DFT results

* ordered InSb0.75As0.25 [P-43m, no. 215]: RPBE+D3 (remark: doubtful) maximum phonon frequency at Γ (simulation cell) 181.4 1/cm
* ordered Ba0.5Sr0.5PbO3 [Imm2, no. 44]: SevenNet-0 (machine-learned potential) maximum phonon frequency at Γ (simulation cell) 562.2 1/cm
* VNbO5 [Pmc21]: MACE-MPA-0+D3(BJ) (machine-learned potential) (remark: doubtful: it relaxed to a cell whose proportions differ from the given one's by over 8%) maximum phonon frequency at Γ (simulation cell) 929.4 1/cm
* Cd3F2Br2Cl2 [Fmmm, no. 69]: PBEsol+D3(BJ) maximum phonon frequency at Γ (simulation cell) 541.1 1/cm